First-principles data

compound, space group, method, formation energy per atom [eV per atom], lab value
CdLuRbF6, "P-6, #174", r²SCAN, -3.40, -
Ni8Nb, "I4/mmm, #139", PBE, -0.14, -
RbLu2NbO6, C2/m, HSE06, -3.04, -
PtBi2O4, "C2/c, #15", r²SCAN+rVV10, -1.06, -
IrFe2MnO8, "Imm2, #44", r²SCAN, -1.42, -
EuLaO2I2, "Pmma, #51", r²SCAN, -2.77, -
BePt2GdSi, "I4mm, #107", r²SCAN, -1.01, -
K2PdBr3F3, R3m, r²SCAN+rVV10, -1.65, -
Mn2F3, "P-31m, #162", r²SCAN+U, -2.45, -
HPO3, "Pbcm, #57", r²SCAN+D4, -1.91, HPO3 (phase not stated): formation enthalpy = -955 kJ/mol (298 K)
KVCl3, Pnma, r²SCAN+U+rVV10, -1.89, KVCl3 (phase not stated): formation enthalpy = -235.1 kcal/mol
LiRu4ZnP4, P4/mmm, r²SCAN, -0.61, -
NbZrTe, "P4/nmm, #129", r²SCAN+D4, -0.59, -
WTlCs2Br6, "Fm-3m, #225", r²SCAN+rVV10, -1.21, -
Mg3PN, "P6_3/mmc, #194", r²SCAN+rVV10, -0.83, -
MgMnTi2O6, R3, r²SCAN+U, -3.04, -